bilayer of a-Al2O3 on top of a-SiO2, Si atom (bonded to 3 O at 1.61 to 1.67 Å and 1 Si at 2.31 Å; 1.4 Å from the defect's centre; 0.8 Å into the amorphous SiO2 from the interface) at an O vacancy (charge 0; 1.7 Å into the amorphous SiO2 from the interface) in a stack / r2SCAN ΔSCF on HSE06 geometries (remark: atoms' shifts narrowly missed their lab check; one small model of the interface; the frozen core made Si's shifts 12% too large in test molecules) / core-level Si 2p binding-energy shift (relative to the mean line inside the amorphous SiO2 without the defect) -1.10 eV
SiCl3F adsorbed on Ru/Si-terminated CsCl-type RuSi(110) / detailed balance with unit sticking on r2SCAN+rVV10//rev-vdW-DF2 (remark: the same calculation in rev-vdW-DF2 missed its lab check on binding energies) / log10 of the desorption rate constant in s⁻¹ (200 °C) 11.5 / log10 of the desorption rate constant in s⁻¹ (300 °C) 12.2 / log10 of the desorption rate constant in s⁻¹ (400 °C) 12.6